crystal, case, theory, remark, increase in resistance-area product over the clean boundary [fΩ m²], specific resistance (resistance × area) [fΩ m²], mean electron reflectivity [%], Landauer G/A [×10¹⁵ S/m²]
B at the Σ19 (116)[1-10] symmetric tilt grain boundary in bcc Mo, "interstitial, 3.27 solute atoms per nm²", r²SCAN + Landauer transport, this method missed its lab check on pure metals' clean boundaries; may not be converged, 0.047, 0.898, 52.6, 0.5861